Simulation summary

Mg4In3 [Immm] was studied in MACE-MPA-0 (machine-learned potential), where its ΔHf equals -0.08 eV atom⁻¹. Li2B4O7 [I41cd] was studied in HSE06 hybrid DFT, where its calculated max. energy gap near EF equals 7.501 eV and its calculated E_LUMO − E_HOMO equals 7.501 eV. In the lab, it shows an optical gap of 7.3 eV (absorption edge). Neutral gold on the palladium site (Au_{Pd}) (site 4 of 5) in BiAuPd14 [P4/mmm] (32 atoms/cell) was studied in r2SCAN meta-GGA, where its mean radial shift ⟨Δr⟩ of the defect's first neighbours (negative if inward) equals 0.017 Å and its maximum host-atom displacement equals 0.018 Å. Cd substituting for Al (next to 1 Al and 4 Au) in Ba2Au2Al6Si3 [I4mm] (1 in 12) was studied in SevenNet-l3i5 (machine-learned potential), where its ΔE_sub equals 0.52 eV.